Computed values

CrSn4 (Im-3m)
functional: HSE06
density of states within about 0.2 eV of the Fermi level: 0.400 states/eV per atom
spin polarisation near the Fermi level: 39.76 %
shear modulus (Hill average): 27.25 GPa
Young's modulus (Hill average): 69.27 GPa
elastic constant C11: 87.80 GPa
elastic constant C12: 31.68 GPa

IrSiGe (Pmn21, #31)
functional: HSE06
volume: 16.1 Å³ per atom

Zn2HfTiN4 (P2/m, #10)
functional: N12
volume: 10.2 Å³ per atom

Mn3Pb (Fm-3m)
functional: PBEsol
remark: not the ground state
net magnetic moment: 1.79 μB per atom

Cd2SeTe (P-4m2, #115), under uniaxial strain of -0.75% in the [001] direction
functional: r2SCAN
volume: 31.9 Å³ per atom

C54 TiGe2
functional: GAM
density of states within about 0.2 eV of the Fermi level: 0.384 states/eV per atom

ZrNbVN3 (P6322, #182)
functional: r2SCAN
density of states within about 0.4 eV of the Fermi level: 0.401 states/eV per atom
spin polarisation near the Fermi level: -24.03 %
largest spin moment on one atom: 1.285 μB

AlP (P42/mnm)
functional: r2SCAN
remark: without LO-TO splitting
highest zone-center phonon frequency: 468 cm⁻¹

YRhIn2 (Cmcm, #63), ε_biax = +1.6% in the (100) plane, all other strains zero
functional: PBEsol
density of states within about 0.2 eV of the Fermi level: 0.568 states/eV per atom
energy relative to the unstrained cell: 6.660 meV/atom
mean in-plane stress, positive in tension: 2.986 GPa

InAl2SbAs2 (Immm, #71)
functional: LDA
density of states within about 0.2 eV of the Fermi level: 0.473 states/eV per atom

In3Ga2P3As2 (Imm2, #44)
functional: r2SCAN
calculated band gap: 0.79 eV

InY4Ga3 (P4/mmm, #123)
functional: AM05
remark: doubtful: it includes the strain energy of another functional's geometry
formation energy: -0.60 eV per atom

SnGeSi4 (P3m1, #156), under an applied pressure of 4 GPa
functional: HSE06
calculated band gap: 0.56 eV

Gd6TeO12 (R-3)
functional: r2SCAN
elastic constant C33: 251.8 GPa
elastic constant C44: 72.87 GPa
largest spin moment on one atom: 6.901 μB
Poisson's ratio (Hill average): 0.297
longitudinal speed of sound in a polycrystal: 5.574 km/s
transverse speed of sound in a polycrystal: 2.995 km/s

HfTiNb6 (Cmmm, #65)
functional: PBEsol
lattice constant a: 6.558 Å
lattice constant b: 9.311 Å
lattice constant c: 4.655 Å
density: 9.159 g/cm³
mean distance to the nearest neighbour: 2.825 Å

Rb2YScSe4 (P2/m, #10), under uniaxial strain of +2.4% in the [001] direction
functional: PBEsol
lowest optical phonon at the zone centre (negative if imaginary): 59.20 cm⁻¹
mean electronic relative permittivity: 6.140
long-wavelength refractive index (mean over directions): 2.478

LiBS2 (I-42d)
functional: PBEsol
volume: 14.5 Å³ per atom

ScY2P (R-3m, #166)
functional: TPSS
formation energy: -0.68 eV per atom

InGaAl2N4 (P-42m)
functional: LDA
hole mass (harmonic mean over directions): 0.498 m_e

Ag2AlBS4 (I-4), +1.5% biaxial strain in the (001) plane
functional: MACE-MPA-0 (machine-learned potential)
energy relative to the unstrained cell: 2.110 meV/atom
mean in-plane stress, positive in tension: 1.169 GPa

Mg5ZnO6 (P-4m2), at 6 GPa
functional: r2SCAN
change in volume: -4.944 %

Y2Zr2PbSb (Imma, #74)
functional: PBEsol
formation energy: -0.69 eV per atom

Mg2Hg3SeTe4 (R3m)
functional: PBEsol
remark: without LO-TO splitting
highest zone-center phonon frequency: 260 cm⁻¹

YAlGa (P-6m2)
functional: PBEsol
remark: doubtful: it relaxed to a cell whose proportions differ from the given one's by over 8%
elastic constant C13: 59.25 GPa
elastic constant C33: 84.70 GPa
elastic constant C44: 79.74 GPa
Drude plasma energy (mean over directions): 4.597 eV
Drude plasma energy (in the basal plane): 4.065 eV
Drude plasma energy (along c): 5.508 eV